amorphous InGaZnO4 (a-InGaZnO4), 24 Ga atoms, quenched sample no. 8, free of defects
functional: LAK on r²SCAN geometries
remark: such values missed their lab check; a learned potential made the glass
site-averaged absolute value of C_Q for ⁷¹Ga (all Ga sites): 17.1 MHz
average magnitude of C_Q(⁷¹Ga) for the 19 Ga atoms bonded to 4 O: 16.2 MHz
average magnitude of C_Q(⁷¹Ga) for the 5 Ga atoms bonded to 5 O: 20.3 MHz

amorphous phase of In-Ga-Zn-O with 1:2:1 cation stoichiometry, 36 Ga atoms, quenched sample no. 4, free of defects
functional: r²SCAN with semicore states
remark: such values missed their lab check; a learned potential made the glass
site-averaged absolute value of C_Q for ⁷¹Ga (all Ga sites): 17.5 MHz
average magnitude of C_Q(⁷¹Ga) for the 25 Ga atoms bonded to 4 O: 17.7 MHz
average magnitude of C_Q(⁷¹Ga) for the 11 Ga atoms bonded to 5 O: 17.2 MHz

amorphous phase of In-Ga-Zn-O with 1:3:2 cation stoichiometry, 36 Ga atoms, quenched sample no. 1, free of defects
functional: r²SCAN
remark: such values missed their lab check; a learned potential made the glass
site-averaged absolute value of C_Q for ⁷¹Ga (all Ga sites): 16.8 MHz
average magnitude of C_Q(⁷¹Ga) for the 28 Ga atoms bonded to 4 O: 17.2 MHz
average magnitude of C_Q(⁷¹Ga) for the 7 Ga atoms bonded to 5 O: 14.9 MHz

amorphous phase of In-Ga-Zn-O with 5:1:3 cation stoichiometry, 8 Ga atoms, quenched sample no. 3, free of defects
functional: r²SCAN with semicore states
remark: such values missed their lab check; a learned potential made the glass
site-averaged absolute value of C_Q for ⁷¹Ga (all Ga sites): 15.6 MHz
average magnitude of C_Q(⁷¹Ga) for the 4 Ga atoms bonded to 4 O: 13.2 MHz
average magnitude of C_Q(⁷¹Ga) for the 4 Ga atoms bonded to 5 O: 17.9 MHz